{"formula": "CaCdF4", "sg": "P4/mmm, #123", "xc": "PET-OMAD-S (machine-learned potential)", "bulk modulus [GPa]": 98}
{"formula": "AgClCs2", "sg": "P4/mmm, #123", "xc": "hybrid DFT (HSE06)", "volumetric mass density [g/cm^3]": 4.125, "mean nearest-neighbour distance [angstrom]": 3.712, "lattice parameter a [angstrom]": 4.293, "lattice parameter c [angstrom]": 8.936, "mean distance between the chlorine site and the 8 closest atoms [angstrom]": 3.652}